DFT results

| Formula | Space group | Case | Method | Result |
|---|---|---|---|---|
| tetragonal Sc4O5 | I4/m, tetragonal | (130) slab | r2SCAN | work function 2.22 eV |
| monoclinic ordered ScSn0.5Ge0.5 | P21/m, monoclinic | - | r2SCAN | volume 21.4 Å³ per atom |
| FeCr3O8 | Cmmm | (332) surface | r2SCAN | surface energy 0.82 J/m² |
| AlSi3C3N | R3m | - | r2SCAN | volume 10.4 Å³ per atom |